Within GGA-PBEsol, Ag2Te2Se (space group C2/m) is found to have a density of states within about 0.2 eV of the Fermi level of 0.548 states/eV per atom, a shear modulus (Hill average) of 6.34 GPa, a Young's modulus (Hill average) of 18.39 GPa, a Poisson's ratio (Hill average) of 0.451, a longitudinal speed of sound in a polycrystal of 3.128 km/s and a transverse speed of sound in a polycrystal of 0.936 km/s. HfZrCoNi (space group Amm2) (+2% (001) biaxial strain, out-of-plane dimension fixed) was studied in HSE, where its density of states within about 0.2 eV of the Fermi level equals 0.650 states/eV per atom, its mean Fermi velocity equals 3.416 10⁵ m/s, its energy relative to the unstrained cell equals 13.38 meV/atom and its mean in-plane stress, positive in tension equals 6.338 GPa.